rev-vdW-DF2 run on reaction Al(N(CH3)2)2(iPr-amd)* → Al(N(CH3)2)2* + iPr-amd* on Al/Ni-terminated NiAl(110), iPr-amd: N,N'-diisopropylacetamidinate (remark: the barrier may be too low, as DFT didn't follow the whole path) finished: dTS(Al-N), breaking bond = 2.73 Å, absolute value of the transition-state imaginary frequency, frozen slab = 52 cm-1, net atomic Bader charges summed over the adsorbate in the transition state = -0.59 e, ZPVE correction to the forward barrier height = -0.04 eV
LAK on r2SCAN geometries run on amorphous InGaZnO4 with a low mass density of 5.24 g cm⁻³, O atom (bonded to 2 Ga and 2 Zn; to 2 Ga and 1 Zn without the defect; 2.75 Å from the defect) at an O vacancy holding two H (charge +2; as one H on metal and a hydroxyl; the missing O was bonded to 2 In and 2 Zn; nearest metals In at 2.0 Å, In at 2.2 Å, Zn at 2.2 Å, Zn at 2.3 Å and Ga at 3.4 Å) (remark: such values missed their lab check; a learned potential made the glass) finished: ¹⁷O quadrupolar coupling constant C_Q = 3.20 MHz